rev-vdW-DF2//r²SCAN+rVV10 predicts that Hf(NEtMe)4 adsorbed on Si(100)-(2×1), with one OH and one H on each dimer, and every OH on the same side of the row (coverage 0.42 per nm², reacted: HfC12H33N4 (with H from the surface, on O)) (remark: not checked against measurements; other products may be lower) has an E_ads for reactive adsorption from the gas phase (negative if exothermic) of -2.27 eV.
r²SCAN+rVV10 predicts that atomic Cl adsorbed on amorphous SiO2 with 2.1 OSiMe3 and 2.1 OH per nm² (coverage 0.69 per nm², reacted: on 1 Si, CH3 came loose from the slab, and in the surface 1 Si-C bond opened) (remark: not checked against measurements; one small patch, and a learned potential made the glass; the surface is metastable, as it has a lower form; other products may be lower) has an E_ads for reactive adsorption from the gas phase (negative if exothermic) of -1.35 eV.
RPBE-D3//r²SCAN+rVV10 gives SiBr4 adsorbed on hydroxylated m-HfO2(-111), 2.3 terminal + 2.3 bridging OH nm⁻² (coverage 0.76 per nm², reacted: split into SiBr3 (on Hf and O) and Br (on Hf), 1 Br-Si bond opened) (remark: not checked against measurements; other products may be lower) an E_ads for reactive adsorption from the gas phase (negative if exothermic) of -2.01 eV.
ωB97M-V//r²SCAN+rVV10 predicts that CH2 adsorbed on amorphous Al2O3 with 7.2 OH per nm² (coverage 0.90 per nm², reacted: CH3 (with H from the surface, on O)) (remark: not checked against measurements; one small patch, and a learned potential made the glass; the surface is metastable, as it has a lower form; other products may be lower) has an E_ads for reactive adsorption from the gas phase (negative if exothermic) of -4.11 eV.
rev-vdW-DF2//r²SCAN+rVV10 predicts that XeF2 on non-crystalline Si3N4 with surface densities of 4.3 NH2 and 4.3 NH per nm² (coverage 0.86 per nm², reacted: split into Xe (unbound) and 2 × F (on Si), 2 Xe-F bonds opened) (remark: not checked against measurements; one small patch, and a learned potential made the glass; the surface is metastable, as it has a lower form; other products may be lower) has an E_ads for reactive adsorption from the gas phase (negative if exothermic) of -4.79 eV.